Calculated properties

| compound | theory | optical transition energy (median) [eV] |
|---|---|---|
| NaCl-type magnesium telluride | DFT-r2SCAN | 4.891 |